Simulation summary

r²SCAN predicts that Cs2CoMnS4 (space group C2/c) has a volume per atom of 29.1 Å3/atom.